First-principles data

WTi₄C₅ (R3̄m), niobium atom occupying a titanium lattice site (site 2 of 2), dopant: Nb, 8.33% / DFT-r2SCAN / density of states within about 0.4 eV of the Fermi level 0.244 states/eV per atom
PtCuS₂ (P4/mmm) / DFT-PBE (remark: doubtful) / density of states within about 0.4 eV of the Fermi level 0.549 states/eV per atom
φ-AgIn₂ (I4/mcm), neutral indium vacancy, supercell size: 24 atoms / DFT-r2SCAN / density of states within about 0.4 eV of the Fermi level 0.405 states/eV per atom
Pt2STe2Se (P3m1), P substituting for S, 1 in 4 / PBE+D3(BJ) / density of states within about 0.4 eV of the Fermi level 0.272 states/eV per atom
Ga₂NAs (P3m1), oxygen atom occupying a nitrogen lattice site (site 2 of 3), dopant: O, 16.7% / DFT-PBE / density of states within about 0.4 eV of the Fermi level 0.139 states/eV per atom
C54 TiSi2 (Fddd), W substituting for Ti, 1 in 12 / DFT-PBE / density of states within about 0.4 eV of the Fermi level 0.327 states/eV per atom
hexagonal Laves phase CaMg₂, scandium atom occupying a calcium lattice site, 1 out of 12 / PW91 / density of states within about 0.4 eV of the Fermi level 0.699 states/eV per atom
CoCuAl₂ (P4/mmm), neutral aluminum-on-copper antisite defect, supercell size: 32 atoms / DFT-PBEsol / density of states within about 0.4 eV of the Fermi level 0.407 states/eV per atom / spin polarisation near the Fermi level -2.35 % / net spin moment of the cell 2.315 μB / largest spin moment on one atom 0.335 μB
KInSn (F-43m), Pb substituting for In, 1 in 8 / DFT (LDA) / density of states within about 0.4 eV of the Fermi level 0.159 states/eV per atom
PtSn₄ (C2/c), neutral oxygen interstitial defect, supercell size: 30 atoms / DFT-r2SCAN / density of states within about 0.4 eV of the Fermi level 0.298 states/eV per atom
CSi₇ (P4̄m2), neutral silicon vacancy (site 2 of 4), supercell size: 32 atoms / DFT-PBE (remark: doubtful) / density of states within about 0.4 eV of the Fermi level 0.153 states/eV per atom
YTaSi2 (Pmc21), Hf substituting for Ta, 12.5% Hf / DFT-PBEsol / density of states within about 0.4 eV of the Fermi level 0.334 states/eV per atom
CuMg (Pm3̄m) / DFT-r2SCAN / density of states within about 0.4 eV of the Fermi level 0.276 states/eV per atom
CsCl-type LuAu / PBEsol+SOC / density of states within about 0.4 eV of the Fermi level 0.533 states/eV per atom
HfTaSi₂ (R3̄m) / DFT-PBEsol / density of states within about 0.4 eV of the Fermi level 0.484 states/eV per atom
ordered Ta₀.₅Nb₀.₅C (R3̄m), tungsten atom occupying a niobium lattice site, 1 out of 7 / DFT-r2SCAN / density of states within about 0.4 eV of the Fermi level 0.332 states/eV per atom
In (Fm-3m) / DFT-PBE / density of states within about 0.4 eV of the Fermi level 0.511 states/eV per atom / shear modulus (Hill average) 5.55 GPa / Young's modulus (Hill average) 15.79 GPa / elastic constant C11 38.44 GPa / elastic constant C12 31.88 GPa / elastic constant C44 7.89 GPa; vs expt.: In (A6, I4/mmm): shear modulus = 3.68 GPa; In (tetragonal (tI2), I4/mmm): Young's modulus = 10.6 GPa (298 K)
Hf₅CN₄ (I4/m), neutral hafnium vacancy (next to 2 C and 4 N), supercell size: 30 atoms / DFT-PBEsol / density of states within about 0.4 eV of the Fermi level 0.225 states/eV per atom
Ga₄PAsSb₂ (P1), neutral antimony vacancy (site 2 of 2), supercell size: 32 atoms / DFT-PBEsol / density of states within about 0.4 eV of the Fermi level 0.123 states/eV per atom
ZrMoTe₄ (P2₁/m), neutral tellurium vacancy (site 4 of 4), supercell size: 24 atoms / DFT-r2SCAN / density of states within about 0.4 eV of the Fermi level 0.405 states/eV per atom
CrSi₂ (I4/mmm), vanadium atom occupying a chromium lattice site, 1 out of 9 / DFT-PBEsol (remark: doubtful) / density of states within about 0.4 eV of the Fermi level 0.231 states/eV per atom
TiMo₃N₄ (P6₃/mmc) / DFT-r2SCAN / density of states within about 0.4 eV of the Fermi level 0.444 states/eV per atom
MnFe₂NiB₂ (Fmm2), copper atom occupying a nickel lattice site, 1 out of 6 / DFT-PBEsol / density of states within about 0.4 eV of the Fermi level 0.720 states/eV per atom / spin polarisation near the Fermi level 3.65 % / net spin moment of the cell 33.01 μB / largest spin moment on one atom 1.972 μB
AlBNAs (P1), neutral aluminum vacancy, supercell size: 36 atoms / DFT-r2SCAN / density of states within about 0.4 eV of the Fermi level 0.138 states/eV per atom